DFT results

r²SCAN run on CsCl-type ScCd finished: net magnetic moment = 0.0 μB per atom
r²SCAN run on Ni2HfSi [Fm-3m] finished: net magnetic moment = 0.0 μB per atom
r²SCAN run on monoclinic FeSbTe (11-1) [P21/c, #14] finished: work function = 4.8 eV
r²SCAN run on SrMg(CO3)2 [R-3] finished: volume = 11 Å³ per atom